DFT results

* BN [F4̄3m], Si_{B}, net charge +1 e: DFT (r2SCAN) on-site force constant of Si (in any direction) 48.6 eV/Å²